Q: What does PBE give for ZrTa2W3C6 (Cm) (+1.6% strain applied along the [010] axis)?
A: The electronic density of states near the Fermi level (within about 0.4 eV) is 0.376 states/eV per atom, the E(ε) − E(0) is 3.475 meV/atom and the uniaxial stress (tension positive) is 6.539 GPa.

Task: estimate the PBEsol result for PdPt3Si4 (Amm2) (+1% strain applied along the [010] axis).
Answer: unit-cell parameter a 3.386 Å, unit-cell parameter b 6.827 Å, lattice parameter c 9.887 Å, ρ 11.68 g/cm^3, mean NN distance 2.429 Å and shortest Pd–neighbor distance in the first coordination shell 2.436 Å

Task: estimate the LAK result for In2Te3 (Imm2).
Answer: calculated min. direct gap 0.707 eV
Experiment gives In2Te3 (F-43m) a smallest direct gap of 1.14 eV (298 K).

Task: estimate the PBE result for Ru5Rh (Pmm2) (+4.5% strain applied along the [100] axis).
Answer: electronic density of states near the Fermi level (within about 0.4 eV) 0.961 states/eV per atom, E(ε) − E(0) 35.21 meV/atom and uniaxial stress (tension positive) 16.85 GPa

Task: estimate the PBE result for rock-salt NaBr (Fm-3m).
Answer: m_e* 0.32 m_0

Q: What does rev-vdW-DF2 give for NbPtS2Se2 (C2/m)?
A: The E_form is -0.58 eV/atom.

Task: estimate the PBEsol result for NbTi3Ge4 (Pmmm) (strained +3% in shear between [100] and [001]).
Answer: electronic density of states near the Fermi level (within about 0.2 eV) 0.583 states/eV per atom, E(ε) − E(0) 7.187 meV/atom and shear stress 4.853 GPa

Q: What does rSCAN give for YSc2InN4 (Pmm2)?
A: The hole effective mass m_h* harmonically averaged over directions is 0.513 m_0.

Task: estimate the GW (G0W0@LDA) result for ordered RbBr0.5I0.5 (P4/mmm).
Answer: calculated min. direct gap 6.101 eV

Q: What does PBE+D3(BJ) give for CdI2-type HfSe2 (uniaxial [11-20] strain of +1.6%, laterally clamped) (remark: doubtful)?
A: The low-frequency dielectric constant is 42.0.
As measured, unstrained HfSe2 (P-3m1) has a static permittivity of 38.2 (in the basal plane, infrared reflectivity).

Task: estimate the SevenNet-0 (machine-learned potential) result for CaPd5 (P6/mmm) ((0001) plane strained biaxially by +1.6%, remaining dimensions unchanged).
Answer: E(ε) − E(0) 6.268 meV/atom and average in-plane stress (tensile positive) 3.261 GPa

Q: What does PBEsol give for Ti3MoSi8 (C222) (+0.5% biaxial strain in the (001) plane)?
A: The distance from silicon to the furthest atom in its first coordination sphere is 3.197 Å and the ε_⊥ (normal to the (001) plane) is -0.169 %.

Task: estimate the optB86b-vdW+U result for Li4MnCo3O8 (R-3m) (remark: doubtful: it includes the strain energy of another functional's geometry).
Answer: structural energy difference relative to the P2/m form 66.98 meV/atom

Task: estimate the PBE result for ordered Ge0.25Si0.75 (P3m1) (biaxially strained by -3% in the (0001) plane) (remark: doubtful: the gap is so narrow that the bands may be inverted).
Answer: hole effective mass m_h* harmonically averaged over directions 0.214 m_0

Q: What does PBEsol give for Ta2O5 (Pmm2) (strained +3% in shear between [100] and [001])?
A: The E(ε) − E(0) is 2.524 meV/atom and the shear stress is 2.171 GPa.

Q: What does LDA give for NiSn8Sb (C222) (remark: doubtful: it includes the strain energy of another functional's geometry)?
A: The E_form is -0.03 eV/atom.

Task: estimate the PBEsol result for vacancy-ordered double perovskite Cs2TeCl6 (Fm-3m) (biaxially strained by -1% in the (001) plane).
Answer: low-frequency dielectric constant 7.4

Task: estimate the PBE result for HfTaGe2Si2 (C2).
Answer: cell volume per atom 16.3 Å^3/atom

Q: What does LDA give for CoCuAl6 (P-6m2)?
A: The ρ is 4.204 g/cm^3, the mean NN distance is 2.411 Å, the unit-cell parameter a is 4.177 Å, the lattice parameter c is 7.433 Å and the mean bond length between the Co site and its 11 nearest neighbours is 2.575 Å.

Q: What does PBE give for LaReSbBi (I4/mmm)?
A: The softest optical mode frequency at q = 0 (negative if unstable) is -89.13 1/cm.

Q: What does PBE give for NiCu (Pm-3m) (at 12 gigapascals) (remark: doubtful)?
A: The electronic density of states near the Fermi level (within about 0.2 eV) is 1.195 states/eV per atom and the spin polarization around the Fermi energy is -43.54 %.

Task: estimate the WC result for In3AlN2Sb2 (Cmm2).
Answer: calculated energy gap 0.00 eV

Q: What does PET-OMat-S (machine-learned potential) give for SnGe3Si2N8 (Pm)?
A: The Voigt–Reuss–Hill shear modulus is 72.89 GPa and the Hill Young's modulus E_H is 186.3 GPa.

Q: What does PBE give for ordered In0.5Ga0.5As (R-3m) (biaxially strained by -1.6% in the (0001) plane)?
A: The unit-cell parameter a is 3.882 Å, the lattice parameter c is 19.71 Å, the ρ is 6.476 g/cm^3, the mean NN distance is 2.736 Å, the shortest As–neighbor distance in the first coordination shell is 2.690 Å and the distance from arsenic to the furthest atom in its first coordination sphere is 2.873 Å.